DFT results

Fr$_2$Ga$_2$As$_2$O (space group C2/m, #12) was studied in r²SCAN, where its formation energy equals -0.94 eV per atom.
Ba$_2$MgCd$_3$Ge$_4$ (space group C222, #21) was studied in PET-OMAD-S (machine-learned potential), where its volume equals 24.2 Å³ per atom.
BeZn$_3$TeS$_3$ (space group R3m, #160) was studied in r²SCAN+D4, where its formation energy equals -0.87 eV per atom.
ZrCl4 (space group I-42m) (at 8 GPa) was studied in HSE06+D3, where its theoretical smallest direct gap equals 5.163 eV.
BaMg$_2$As$_2$ (space group C2/m, #12) was studied in PET-OMAD-S (machine-learned potential), where its bulk modulus equals 47 GPa.
BaCa$_2$O$_3$ (space group Immm, #71) was studied in HSE06+BSE, where its binding energy of the lowest direct exciton equals 0.623 eV and its refractive index at 589 nm with excitons equals 1.985.
Within r²SCAN+rVV10, hexagonal GST-147 (space group P$\bar{3}$m1, #164) (under uniaxial strain of +1.6% in the [1$\bar{1}$00] direction) (remark: without LO-TO splitting) is found to have a highest zone-center phonon frequency of 172 cm⁻¹.
HfIn$_2$Ga (space group I$\bar{4}$m2, #119) (in the HfIn$_2$Al lattice) was studied in GGA-PBEsol, where its density of states within about 0.2 eV of the Fermi level equals 0.329 states/eV per atom and its mean Fermi velocity equals 6.918 10⁵ m/s.
Within LDA, InAl3P4 (space group Pm) is found to have a volume of 21.1 Å³ per atom.
Within HSE06, IrCu$_8$ (space group I4/mmm, #139) (under uniaxial strain of -0.75% in the [110] direction) is found to have a theoretical band gap of 0.00 eV.
Within r²SCAN, Fe$_8$B$_3$C (space group P422, #89) is found to have a density of states within about 0.4 eV of the Fermi level of 0.470 states/eV per atom, a spin polarisation near the Fermi level of -42.11 % and a largest spin moment on one atom of 2.467 μB.
Within HISS, Be$_2$CuAlTe$_4$ (space group I$\bar{4}$2m, #121) (at a pressure of 1.5 GPa) is found to have a theoretical smallest direct gap of 2.698 eV.
Within optB88-vdW, CsKH$_2$S$_2$ (space group Pm, #6) (under biaxial strain of +2% in the (100) plane, other dimensions fixed) is found to have an energy relative to the unstrained cell of 2.610 meV/atom and a mean in-plane stress, positive in tension of 0.737 GPa.
tetragonal yttrium niobate ((001)-plane biaxial strain: +0.8%) was studied in PET-OMAD-S (machine-learned potential), where its energy relative to the unstrained cell equals 1.559 meV/atom and its mean in-plane stress, positive in tension equals 2.533 GPa.
Within AM05, CaAl$_2$TiO$_6$ (space group R3, #146) (remark: doubtful) is found to have a hole mass (harmonic mean over directions) of 2.037 m_e.
Within r²SCAN, AgCdAlSe$_3$ (space group Cm, #8) (remark: without LO-TO splitting) is found to have a highest zone-center phonon frequency of 384 cm⁻¹.
Within GGA-PBEsol, D022 NbPd3 (space group I4/mmm) (+5.4% shear strain between [110] and [001]) is found to have a lowest optical phonon at the zone centre (negative if imaginary) of 140.9 cm⁻¹.
Within TASK, Nb$_4$N$_5$ (space group I4/m, #87) ((001)-plane biaxial strain: +0.8%) is found to have a density of states within about 0.2 eV of the Fermi level of 0.204 states/eV per atom.
SrInBi$_2$ (space group C2/m, #12) was studied in GGA-PBEsol, where its volume equals 29.9 Å³ per atom.
Within GGA-PBEsol, Ga$_4$BAs$_5$ (space group I$\bar{4}$m2, #119) is found to have a lowest optical phonon at the zone centre (negative if imaginary) of 59.10 cm⁻¹.
L12 Ni$_3$Co (space group Pm$\bar{3}$m, #221) was studied in HSE06, where its volume equals 11.1 Å³ per atom.
Within PET-MAD-S 1.6 (machine-learned potential), Ga$_5$N$_3$P$_2$ (space group R3m, #160) is found to have a formation energy of -0.36 eV per atom.
cubic antiperovskite Ca$_3$GeO (under uniaxial strain of +0.75% in the [001] direction) was studied in GGA-PBEsol, where its energy relative to the unstrained cell equals 0.335 meV/atom and its uniaxial stress, positive in tension equals 0.790 GPa.
Within r²SCAN50, H$_3$S$_2$ (space group P1, #1) (at a pressure of 1.5 GPa) is found to have a theoretical smallest direct gap of 7.929 eV.